DFT results

Task: estimate the DFT (r2SCAN) result for La2CoAu (space group Amm2).
Answer: bare Drude plasma energy 3.98 eV, minimum unscreened plasma energy over polarizations 3.73 eV, lowest plasmon energy 11.22 eV, LSPR quality factor −ε′/ε″ (λ = 633 nm) 0.32, solar absorptance αs (opaque) 40 % and daylight transmittance of a 10 nm film 26 %

Q: What does DFT (r2SCAN) give for La3Ni2Sn4 (space group C2/m)?
A: The bare Drude plasma energy is 2.69 eV, the minimum unscreened plasma energy over polarizations is 1.76 eV, the lowest plasmon energy is 13.06 eV, the solar absorptance αs (opaque) is 50 %, the daylight transmittance of a 10 nm film is 27 % and the hyperbolic bandwidth is 0.00 eV.

Task: estimate the DFT (r2SCAN) result for Fe3Co3Ge2 (space group Pmmm).
Answer: bare Drude plasma energy 4.37 eV, minimum unscreened plasma energy over polarizations 3.94 eV, lowest plasmon energy 19.88 eV, LSPR quality factor −ε′/ε″ (λ = 633 nm) 0.05, solar absorptance αs (opaque) 42 % and daylight transmittance of a 10 nm film 21 %

Q: What does DFT (r2SCAN) give for Sr7Al13 (space group P-3m1)?
A: The bare Drude plasma energy is 3.31 eV, the minimum unscreened plasma energy over polarizations is 1.90 eV, the lowest plasmon energy is 12.10 eV, the LSPR quality factor −ε′/ε″ (λ = 633 nm) is 0.07, the solar absorptance αs (opaque) is 39 % and the daylight transmittance of a 10 nm film is 22 %.